Calculated properties

Ba<sub>2</sub>PtAl in R3m, rhombohedral
functional: HSE06 hybrid DFT
remark: doubtful
mean Fermi velocity: 3.381 10⁵ m/s

MgNbPt2 in P4/mmm
functional: GGA-PBEsol
remark: doubtful
mean Fermi velocity: 6.055 10⁵ m/s

B2 CaPd
functional: HSE06 hybrid DFT
remark: doubtful
mean Fermi velocity: 8.803 10⁵ m/s

RuPt<sub>3</sub> in P4/mmm, tetragonal
functional: GGA-PBEsol
mean Fermi velocity: 4.026 10⁵ m/s